Computed values

[GGA-PBEsol] NbCrTe5 (P2_1/m), (010) surface plane, t_film = 5.7 Å: average nearest-neighbour interatomic distance = 2.667 angstrom, separation of the film's two opposite outermost atomic planes = 4.955 angstrom, minimum interatomic distance = 2.549 angstrom
[HSE] Ga2SeSTe (Cc): atomic volume = 27.7 Å³/atom
[GGA-PBEsol] Ba3SrTaNbO9 (P3m1) (remark: doubtful: two programs disagree under PBEsol): conduction-band effective mass = 0.75 m0
[HSE] YI3, sheet: ionization potential (IP) = 7.30 eV
[GGA-PBEsol] KTlTe5 (Cm), neutral K vacancy defect, 28-atom supercell, referenced to the pure elements: energy of formation = 2.47 eV
[GGA-PBEsol] Ti2Rh3Cu (P-3m1), (10-10) surface, 11.1 Å film: near-Fermi-level density of states (DOS, window half-width ≈ 0.2 eV) = 0.631 states/eV per atom
[GGA-PBEsol] Ti6Co5Cu (Immm): a-axis lattice constant = 4.179 angstrom, cell length b = 5.902 angstrom, lattice parameter c = 12.55 angstrom, calculated density = 6.926 g/cc, average nearest-neighbour interatomic distance = 2.538 angstrom, minimum interatomic distance = 2.527 angstrom
[SCAN] NaSr2InBr6 (R3), neutral Br vacancy (site 2 of 2), 30-atom cell: total magnetization of the cell = 1 Bohr magnetons, largest local magnetic moment (spin contribution) = 0.176 Bohr magnetons
[r²SCAN] TaMoC2 (P2): K0 = 331 GPa
[r²SCAN+SOC] Ba2Pd6BSb (C2/m), neutral B self-interstitial, supercell of 30 atoms (remark: doubtful: the average over energy may be far from the value at the Fermi level itself, and can even change the other way): near-Fermi-level density of states (DOS, window half-width ≈ 0.4 eV) = 0.450 states/eV per atom
[HSE] FeZn (P4/mmm), (110) surface plane, t_film = 10.7 Å (remark: doubtful: the cells may be in different spin or electronic states, so their differences needn't come from the stated change): near-Fermi-level density of states (DOS, window half-width ≈ 0.2 eV) = 0.343 states/eV per atom, near-EF spin polarization = -36.05 %, largest local magnetic moment (spin contribution) = 3.155 Bohr magnetons
[HSE] SrReO3 (C2/m): a-axis lattice constant = 12.71 angstrom, cell length b = 5.765 angstrom, lattice parameter c = 4.295 angstrom
[GGA-PBEsol] SrAuSbTe3 (P2_1/m): lowest zone-centre optic mode frequency (negative when imaginary) = 25.09 cm^-1
[HSE] Ti4MoC5 (R-3m), Si atom occupying a C lattice site (site 1 of 3), 1 in every 20 substituted: substitution energy E_sub = 3.83 eV
[r²SCAN+SOC] CsIBr2 (R-3m), (11-20) surface plane, t_film = 16.1 Å: ionization potential (IP) = 5.96 eV
[r²SCAN] La5YO9 (P31m): a-axis lattice constant = 6.738 angstrom, lattice parameter c = 6.066 angstrom